With optB88-vdW on rev-vdW-DF2 geometries, we obtain for an ordered monolayer of the sulfonic acid C4H10O3S (R-SO3H → RSO3* + ½ H2, R = butyl) on Ni(111) (clean surface) (3.21 molecules/nm², 1 per cell) (remark: not checked against measurements; uncertain by about 0.2 μB) a change in the ferromagnetic slab's spin moment on coating of 0.2 μB per molecule.
With ωB97M-V/SMD//B3LYP-D4, we obtain for the third transition state in the aqueous cleavage of the Si-Si bond of SiF3-Si(SiH3)(GeH3)2 (a cluster model of SiGe) by HF2⁻ (3 further explicit waters, etchant at 1 mol/L, associative path; at this point: Si-Si breaks) (remark: the vibrations don't confirm a saddle) a Si-Si Wiberg bond order (bond to the leaving group) of 0.14, an intrinsic atomic orbital charge on the central Si of 2.04 e and an intrinsic atomic orbital charge on the leaving Si of -0.41 e.
Calculations on the reaction RuCp2(g) + 17/7 Al(CH3)3(g) → RuAl(s) + 10/7 Al(CH3)2Cp(g) + CpH(g) + 1/2 H2(g) + 16/7 CH4(g) with RPBE//rev-vdW-DF2 (remark: this method missed its lab check, putting depositions too far uphill) yield an electronic reaction energy of -1.69 eV, a reaction free energy with each gas at 1 bar (200 °C) of -2.47 eV, a reaction free energy with each gas at 1 bar (300 °C) of -2.63 eV and a reaction free energy with each gas at 1 bar (400 °C) of -2.78 eV.
With r²SCAN on r²SCAN+rVV10 geometries, we obtain for a Si atom (in C3H9OSi; bonded to H, O and C, and to O of the surface) of the adsorbed product of the step O-H* + SiHMe(OEt)2 → O-SiHMe(OEt)* + EtOH on a-SiO2 with OH coverage of 4.1 nm⁻² (surface coverage 0.69 nm⁻²) (remark: one small patch, and a learned potential made the glass; the surface is metastable, as it has a lower form; the product may have lower forms) a Bader charge of Si (ground state) of 2.96 e, a Bader charge of Si (with the core hole, counting its charge) of 2.58 e and an adsorbate's gain of Bader electrons with the core hole (which overstates the charge transfer) of 0.22.
With r²SCAN on HSE06 geometries, we obtain for N on C's site next to Ti on Si's site in 4H-SiC (P63mc) (4H polytype, charge 0, spin 1/2, on the hexagonal site of C and the quasi-cubic site of Si, about Cs symmetry, nucleus: Si with 4 C at 1.83 to 1.90 Å, 3.11 Å from the atom with the most spin, mean of 2 alike) a net spin on the atom (in its Voronoi cell) of 0.010 electrons.
With harmonic transition-state theory on r²SCAN+rVV10//rev-vdW-DF2, we obtain for HCHO* dissociating to CH2* + O* on Ru(0001) at 3.1 Me-amd/nm² (1.59 nm² cell, Me-amd: N,N'-dimethylacetamidinate) (remark: the same calculation in rev-vdW-DF2 missed its lab check on clean surfaces' barriers) a log10 of the forward rate constant in s⁻¹ (200 °C) of 3.1, a log10 of the forward rate constant in s⁻¹ (300 °C) of 4.8, a log10 of the forward rate constant in s⁻¹ (400 °C) of 6.1 and a log10 of the backward rate constant in s⁻¹ (300 °C, per site at unit coverages) of -5.8.
With DFT-r2SCAN, we obtain for an O atom (bonded to 4 In; 2.84 Å from the defect) at an O vacancy (charge +2; the missing O was bonded to 3 In and 1 Ga; nearest metals Ga at 2.0 Å, In at 2.3 Å, In at 2.4 Å, In at 2.9 Å and In at 3.5 Å) in non-crystalline In–Ga–Zn oxide with [In]:[Ga]:[Zn] = 10:1:1 (remark: not checked against measurements; a learned potential made the glass; includes a lasting rearrangement of the glass; without the cell's charged background, about 0.2 eV higher per unit of positive charge; with the core hole its sign may differ) an initial-state O 1s binding-energy shift (relative to its element's mean in the defect-free film) of 0.01 eV and an initial-state O 1s binding-energy shift (relative to the same atom without the defect) of 0.20 eV.
Calculations on (100) cleavage through a layer of interstitial H in Ir (Fm-3m) (13.54 H atoms/nm² (1 per primitive in-plane cell), charge-neutral supercell, cleaved between atomic layers 1.92 Å apart) with DFT-r2SCAN yield a rigid separation energy (rigidly separated, far apart) of 2.420 J/m².